Calculated properties

Calculations on CsCl-type AgZn (uniaxial strain ∥ [110]: +0.75%) with PBE yield a N(E) within ~0.2 eV of EF of 0.253 states/eV per atom and an average band velocity magnitude at EF of 14.00 10⁵ m/s.

With PBE, we obtain for tetragonal CaPbHfTiO6 (I-4) a lattice constant a of 5.610 Å, a c-axis lattice parameter of 8.125 Å, a D_calc of 7.397 g/cc and a mean nearest-neighbour distance of 2.108 Å.

With PBE, we obtain for GaAlSb2 (P-4m2) a lattice constant a of 4.401 Å, a c-axis lattice parameter of 6.221 Å, a D_calc of 4.688 g/cc and a mean nearest-neighbour distance of 2.694 Å.

With MACE-MPA-0 (machine-learned potential), we obtain for Sc5InN6 (P2/m) (-1% uniaxial strain along [010]) a lowest Γ-point phonon frequency excluding acoustic modes (imaginary reported as negative) of 124.9 cm-1.

Calculations on monoclinic ZrTa2C3 (C2/m) (Immm ordering) with LDA yield a volume per atom of 11.3 Å³ per atom.

With PBEsol, we obtain for CSi7 (Pmm2) a D_calc of 2.528 g/cc, a mean nearest-neighbour distance of 2.131 Å, a lattice constant a of 3.614 Å, a lattice constant b of 7.355 Å, a c-axis lattice parameter of 5.155 Å and an average nearest-neighbor distance at the 4-coordinate C site of 1.993 Å.

With RPBE, we obtain for orthorhombic Cr3B4 (Immm) (biaxial ε∥ = +2%, (001) plane) a N(E) within ~0.2 eV of EF of 0.738 states/eV per atom.

With LDA, we obtain for monoclinic MnPS3 (C2/m) a net spin moment of 0.00 Bohr magnetons per atom.